## 3C-silicon carbide (F-43m, No. 216), chromium-for-carbon substitution (Cr<sub>C</sub>), charge +1, 3 unpaired electrons, Cr relaxed off the site, like an interstitial beside a vacancy
HSE06 (partly with r2SCAN force constants) + T-matrix results
remark: not checked against measurements; the defect's scattering is probably a little low; a charged defect's resonance can depend on the cell's size; leaves out scattering by the defect's spin or reorientation
lowest resonant phonon-scattering frequency, sharp or broad, from the scattering phase shifts: 4.3 THz

## carbon (Fd-3m, No. 227), substitutional iron dopant (Fe<sub>C</sub>), neutral
PBEsol (partly with r2SCAN force constants) + T-matrix results
remark: not checked against measurements; from a small supercell, whose images affect the defect strongly
lowest resonant phonon-scattering frequency, sharp or broad, from the scattering phase shifts: 8.4 THz